r2SCAN+rVV10 gives the band of the symmetric C-H stretch of CH2 bonded to C and O (one mode per cell) at the reacting site after the step O-H* + SiMe3(OEt) → O-SiMe2(OEt)* + CH4 on SiO₂(101) (α-cristobalite, 4.9 single silanols/nm²) (in-plane cell area of 1.6 nm²) (remark: the product may have lower forms) an average bond length for the stretching mode of 1.097 Å and a bond-parallel Cartesian force constant k∥ between the two bonded atoms of 28.7 eV/Å². r2SCAN ΔSCF on HSE06 geometries gives a Si atom (bonded to 1 H at 1.47 Å and 3 O at 1.63 to 1.65 Å; 1.6 Å from the defect's centre; 2.6 Å into the amorphous SiO2 from the interface) at an O dangling bond (backed by one Si) (charge 0; spin moment 1 μB; 4.2 Å into the amorphous SiO2 from the interface) in a stack of SiO₂ on (111) silicon (remark: atoms' shifts narrowly missed their lab check; one small model of the interface; the mean of any spin-split line; atoms move off their sites; the defect has rebonded away from its first site; the frozen core made Si's shifts 12% too large in test molecules) a defect-induced shift in the Si 2p binding energy of the same atom of 1.42 eV. binary-encounter-Bethe (BEB) theory on G0W0 levels//ωB97X-D3(BJ) gives gaseous Si(SiCl3) (name: (trichlorosilyl)silicon) (remark: not checked against measurements) a Maxwellian electron-impact ionization rate coefficient at Te = 2 eV of 7.6e-16 m³/s, a Maxwellian electron-impact ionization rate coefficient at Te = 3 eV of 5.2e-15 m³/s, a Maxwellian electron-impact ionization rate coefficient at Te = 5 eV of 2.9e-14 m³/s and a Maxwellian electron-impact ionization rate coefficient at Te = 10 eV of 1.4e-13 m³/s. HSE06 on r2SCAN geometries gives an O atom (bonded to 1 Ga and 2 Zn; 2.78 Å from the defect) at interstitial H (charge -1; as H on metal; nearest metals Zn at 1.6 Å, Zn at 1.8 Å, Ga at 2.8 Å, Zn at 2.9 Å and Zn at 2.9 Å) in amorphous Ga-Zn-O with Ga:Zn = 1:1 (remark: such values missed their lab check; a learned potential made the glass; usually not the lowest form at this charge) a ¹⁷O NMR quadrupolar coupling parameter C_Q of 5.72 MHz.